r²SCAN predicts that Ba2CuNiGe6 (Amm2) (on the lattice of Ba2CuAgGe6) has an electronic density of states near the Fermi level (within about 0.2 eV) of 0.344 states/eV per atom.

r²SCAN gives PtPbBiO6 (P312, No. 149) ((0001) plane strained biaxially by +2.4%) an electronic density of states near the Fermi level (within about 0.2 eV) of 0.317 states/eV per atom, an E(ε) − E(0) of 10.93 meV atom⁻¹ and an average in-plane stress (tensile positive) of 5.228 GPa.

r2SCAN+rVV10 predicts that L21 TaNi2Al (+1% biaxial strain parallel to (001), zero out-of-plane strain) has an electronic density of states near the Fermi level (within about 0.2 eV) of 0.554 states/eV per atom, an average Fermi velocity of 3.829 10⁵ m/s, an E(ε) − E(0) of 3.526 meV atom⁻¹ and an average in-plane stress (tensile positive) of 4.265 GPa.

r2SCAN+rVV10 gives Ni5Ag (Cmmm) (on the lattice of Ni5In) an electronic density of states near the Fermi level (within about 0.2 eV) of 1.267 states/eV per atom, a spin polarization near E_F of -76.42 % and a largest on-site spin moment of 0.786 μB.

PBEsol predicts that TiAg5 (P4/mmm, No. 123) (cell parameters taken from ZrAg5) has an electronic density of states near the Fermi level (within about 0.2 eV) of 0.644 states/eV per atom, a spin polarization near E_F of -2.61 %, a largest on-site spin moment of 0.688 μB, a Drude plasma energy ħω_p averaged over directions of 5.134 eV, an intraband plasma frequency ω_p (E ∥ ab) of 5.423 eV and a free-carrier plasma energy in the c direction of 4.499 eV.

r2SCAN+rVV10 predicts that Ti4PdHg (P4/mmm, No. 123) has an electronic density of states near the Fermi level (within about 0.2 eV) of 0.704 states/eV per atom.

vdW-DF-cx gives TiNb2C2 (R-3m) an electronic density of states near the Fermi level (within about 0.2 eV) of 0.288 states/eV per atom.

WC gives PtCo2Si2 (P4/mbm, No. 127) an electronic density of states near the Fermi level (within about 0.2 eV) of 0.585 states/eV per atom.

PBEsol predicts that ScPtPdZn (I-4m2, No. 119) has an electronic density of states near the Fermi level (within about 0.2 eV) of 0.337 states/eV per atom, an average Fermi velocity of 6.252 10⁵ m/s, a Voigt–Reuss–Hill shear modulus of 58.21 GPa, a Young's modulus (Voigt–Reuss–Hill average) of 155.8 GPa, a stiffness matrix element C11 of 201.0 GPa and a stiffness matrix element C12 of 132.3 GPa.

r²SCAN predicts that Zr2ZnN (P63/mmc) has an electronic density of states near the Fermi level (within about 0.2 eV) of 0.396 states/eV per atom.

HISS predicts that strontium disilicide (P6_3/mmc, No. 194) has an electronic density of states near the Fermi level (within about 0.2 eV) of 0.220 states/eV per atom.

r²SCAN predicts that Ag2CuSiTe4 (I-42m, No. 121) has an electronic density of states near the Fermi level (within about 0.2 eV) of 0.503 states/eV per atom.

r2SCAN+SOC gives Nb3Rh2Pt (P4/mmm, No. 123) an electronic density of states near the Fermi level (within about 0.2 eV) of 0.810 states/eV per atom.

HSEsol predicts that ScMg2 (Cmcm, No. 63) has an electronic density of states near the Fermi level (within about 0.2 eV) of 0.519 states/eV per atom.

PBEsol predicts that Hf3Mg2 (R-3m, No. 166) has an electronic density of states near the Fermi level (within about 0.2 eV) of 1.258 states/eV per atom, a Voigt–Reuss–Hill shear modulus of 28.23 GPa, a Young's modulus (Voigt–Reuss–Hill average) of 76.18 GPa, a stiffness matrix element C11 of 139.5 GPa, a stiffness matrix element C12 of 67.40 GPa and a stiffness matrix element C13 of 43.39 GPa.

LDA gives Ta2Sn (I4/mmm) an electronic density of states near the Fermi level (within about 0.2 eV) of 0.455 states/eV per atom and an average Fermi velocity of 4.916 10⁵ m/s.

LDA predicts that Nb2Pb (I4/mmm) has an electronic density of states near the Fermi level (within about 0.2 eV) of 0.463 states/eV per atom, an average Fermi velocity of 4.546 10⁵ m/s, a Voigt–Reuss–Hill shear modulus of 81.39 GPa, a Young's modulus (Voigt–Reuss–Hill average) of 209.1 GPa, a stiffness matrix element C11 of 251.3 GPa and a stiffness matrix element C12 of 127.9 GPa.

r2SCAN+D3(BJ)-ATM predicts that Cu2PS4 (I-42m, No. 121) ((001) plane strained biaxially by +1.2%) has an electronic density of states near the Fermi level (within about 0.2 eV) of 0.927 states/eV per atom, an E(ε) − E(0) of 0.294 meV atom⁻¹ and an average in-plane stress (tensile positive) of 0.145 GPa.

PBEsol gives Pt4ZnCuAl2 (Cmmm, No. 65) an electronic density of states near the Fermi level (within about 0.2 eV) of 0.212 states/eV per atom, a Voigt–Reuss–Hill shear modulus of 87.40 GPa, a Young's modulus (Voigt–Reuss–Hill average) of 230.9 GPa, a VRH Poisson's ratio of 0.321, a polycrystalline longitudinal elastic wave velocity v_l of 4.789 km s⁻¹ and a speed of sound (shear waves, polycrystal) of 2.459 km s⁻¹.

SCAN gives FeGa (Pm-3m, No. 221) (cell parameters taken from FeAl) an electronic density of states near the Fermi level (within about 0.2 eV) of 0.947 states/eV per atom, an average Fermi velocity of 3.780 10⁵ m/s, a spin polarization near E_F of -63.73 % and a largest on-site spin moment of 2.092 μB.

HSE06 predicts that TiAlH6 (R-3, No. 148) (remark: doubtful: a missing or small moment may come from starting with too little spin, or none) has an electronic density of states near the Fermi level (within about 0.2 eV) of 0.280 states/eV per atom.

PBEsol predicts that NbCoMo4 (Cmm2, No. 35) has an electronic density of states near the Fermi level (within about 0.2 eV) of 0.765 states/eV per atom.

optB88-vdW gives CuAuSn (I4/mmm, No. 139) (+4.5% strain along [110], no Poisson relaxation) an electronic density of states near the Fermi level (within about 0.2 eV) of 0.345 states/eV per atom, an E(ε) − E(0) of 11.12 meV atom⁻¹ and a uniaxial normal stress (compression negative) of 3.731 GPa.

r2SCAN+rVV10 gives Ag2Cu3 (C2/m, No. 12) an electronic density of states near the Fermi level (within about 0.2 eV) of 0.272 states/eV per atom.

rev-vdW-DF2 predicts that IrSnTe4 (C2/m, No. 12) ([001] axis strained uniaxially by +3%) has an electronic density of states near the Fermi level (within about 0.2 eV) of 0.466 states/eV per atom.

HSEsol gives Hf2NbPt (Fm-3m) an electronic density of states near the Fermi level (within about 0.2 eV) of 0.962 states/eV per atom and an average Fermi velocity of 3.542 10⁵ m/s.

HSE06 gives Mg2LaCu2 (I4/mmm) an electronic density of states near the Fermi level (within about 0.2 eV) of 0.591 states/eV per atom.

PBEsol gives CoCu4Sn (F-43m, No. 216) (remark: not the ground state) an electronic density of states near the Fermi level (within about 0.2 eV) of 0.884 states/eV per atom, a spin polarization near E_F of -42.88 %, a Voigt–Reuss–Hill shear modulus of 44.92 GPa, a Young's modulus (Voigt–Reuss–Hill average) of 122.1 GPa, a stiffness matrix element C11 of 188.2 GPa and a stiffness matrix element C12 of 122.0 GPa.

rVV10 gives HfNbSnC (P-3m1, No. 164) an electronic density of states near the Fermi level (within about 0.2 eV) of 0.387 states/eV per atom.

rev-vdW-DF2 gives 2H-niobium disulfide (+6.75% shear, axes [1-100] and [0001]) an electronic density of states near the Fermi level (within about 0.2 eV) of 0.913 states/eV per atom, an E(ε) − E(0) of 4.393 meV atom⁻¹ and a τ_shear of 0.914 GPa.

LDA predicts that Fe5Ga (Cmmm, No. 65) has an electronic density of states near the Fermi level (within about 0.2 eV) of 1.077 states/eV per atom, a spin polarization near E_F of -15.79 % and a largest on-site spin moment of 2.177 μB.

vdW-DF-cx predicts that YZrIr2Al (I-4m2) has an electronic density of states near the Fermi level (within about 0.2 eV) of 0.734 states/eV per atom.